Computed values

Compound & Space group & Theory & Result \\
\hline
Sr$_2$ScTaO$_6$ & C2/m, no. 12 & DFT-r2SCAN & electron mass (along b) 0.46 m_e; electron mass (along c) 0.54 m_e; electron mass (normal to the bc plane) 4.9 m_e \\
C$_{20}$H$_{16}$N$_2$O$_2$ & P$\bar{1}$, no. 2 & r2SCAN+rVV10 & elastic constant (C44) 12.2 GPa; elastic constant (C55) 17.7 GPa; elastic constant (C66) 11.9 GPa; elastic constant (C14) -6.3 GPa; elastic constant (C15) 11.1 GPa; elastic constant (C16) -7.5 GPa \\
Sr$_4$Au$_3$Sn & Pmm2, no. 25 & DFT-r2SCAN & unscreened plasma energy of free electrons 3.17 eV; least unscreened plasma energy over polarisations 2.22 eV; lowest plasmon 10.21 eV; plasmonic quality −ε1/ε2 at 633 nm 0.25; sunlight absorbed by an opaque piece 47 %; daylight through a 10 nm film 46 % \\
Ba$_3$FeSbO$_7$ & I4mm, no. 107 & r2SCAN+U & hole mass (in the ab plane) 0.65 m_e \\